Computed values

With DFT-r2SCAN, we obtain for the Ta-W-Cr-Mn compound TaWCrMn in F-43m a L* value of 83, a CIE a* of 2, a b* of 2 and a C* (CIELAB color) of 2.
With DFT-r2SCAN, we obtain for the Sr-Ag-Au compound SrAgAu10 in Pmmm a N(EF) with SOC of 0.26 per eV per atom.
With DFT-r2SCAN, we obtain for the Ti-Ru-Bi compound Ti6RuBi2 in P-62m a 6p-projected electron count per Bi site in the occupied bands of 3.8 and an occupied Bi 6p band center relative to the Fermi level of -3.79 eV.
With DFT-r2SCAN, we obtain for RbPuP2S7 in P21/c an elastic shear modulus of 11.4 GPa, a tensile modulus of 29.1 GPa, a Poisson's ratio of 0.28, a crystal density of 3.61 g cm⁻³, a B of 20.9 GPa and a Ranganathan–Ostoja-Starzewski anisotropy index of 0.86.
With r²SCAN+U, we obtain for V3O4F2 in Pc a me* (6° from [10−1]) of 1.3 m_0, a b-axis electron effective mass of 7.4 m_0 and a mn* at 24° to the bc-plane normal of 13 m_0.
With DFT-r2SCAN, we obtain for Rh3PdZn4 in P4/mmm an electronic DOS at the Fermi energy of 0.37 per eV per atom.
With DFT-r2SCAN, we obtain for YSc3Cu8 in P3m1 a C11 of 168 GPa, a C12 of 81.3 GPa, a C13 of 74.9 GPa, a C33 of 191 GPa, a C44 of 39.7 GPa and a C14 of 0.9 GPa.
Calculations on C4H2F2N2O3 in P2_12_12_1 with r²SCAN+rVV10 yield a 2p-projected electron count per C site in the occupied bands of 1.8, a C 2p-band center vs. VBM (occupied states) of -6.69 eV, a 1s-projected electron count per H site in the occupied bands of 0.5, a H 1s-band center vs. VBM (occupied states) of -7.57 eV, a 2p-projected electron count per O site in the occupied bands of 4.6 and an O 2p-band center vs. VBM (occupied states) of -2.97 eV.